First-principles data

MS2 predicts that GeNi2 (P63/mmc) (remark: doubtful: it includes the strain energy of another functional's geometry) has a formation energy from the elements of -0.31 eV atom⁻¹. In the lab, GeNi2 (Pnma) shows a formation enthalpy of -26.3 kcal/mol (298 K).
PBEsol gives BaGe3Ni (I4mm) a formation energy from the elements of -0.52 eV atom⁻¹.
PBEsol predicts that Mg5Se4Te2Zn (P3m1) has a formation energy from the elements of -0.96 eV atom⁻¹.
SevenNet-l3i5 (machine-learned potential) predicts that Br6Cs2Ta (Fm-3m) has a formation energy from the elements of -1.46 eV atom⁻¹.